1. GaAlSe3 (No. 9): WC (remark: doubtful: it includes the strain energy of another functional's geometry) ΔEf -0.70 eV per atom
2. PdIr (No. 187), 3 + 3 superlattice: GGA-PBE ΔEf 0.08 eV per atom
3. MgCd3Se2S2 (No. 111), 2 + 2 superlattice: GGA-PBE ΔEf -0.80 eV per atom
4. PdAu (P-6m2): r²SCAN ΔEf -0.04 eV per atom
5. NiPdGeSi (Pm), 1 + 1 superlattice: PET-OMat-S (machine-learned potential) ΔEf -0.40 eV per atom
6. TiVSiGe (No. 59), 1 + 1 superlattice: revTPSS (remark: doubtful: it includes the strain energy of another functional's geometry) ΔEf -0.49 eV per atom
7. Nb2Mo4IrPt (Pm): SCAN (remark: doubtful: it includes the strain energy of another functional's geometry) ΔEf -0.30 eV per atom
8. MoReS2TeSe (No. 6), 1 + 1 superlattice: PBE+D3(BJ) ΔEf -0.45 eV per atom
9. ordered Nb0.5Ta0.5Si2 (No. 22): PET-OMAD-S (machine-learned potential) ΔEf -0.62 eV per atom
10. Mn2CoNiSi2 (No. 164), 2 + 2 superlattice: GGA-PBEsol ΔEf -0.49 eV per atom
11. Pt2STe, sheet: PBE+D3(BJ) ΔEf -0.10 eV per atom
12. TiNbRe2 (C2/m): GGA-PBE (remark: doubtful: it includes the strain energy of another functional's geometry) ΔEf -0.25 eV per atom
13. LaLuTa2O8 (P-1), 2 + 2 superlattice: SevenNet-0 (machine-learned potential) ΔEf -3.29 eV per atom
14. Fe2Co2NiPt (No. 99), 1 + 1 superlattice: MACE-MPA-0 (machine-learned potential) ΔEf -0.03 eV per atom
15. ordered Hf0.25Zr0.75N (No. 65): MACE-MPA-0 (machine-learned potential) ΔEf -1.77 eV per atom
16. Sn2S3Te (C2): GGA-PBEsol ΔEf -0.24 eV per atom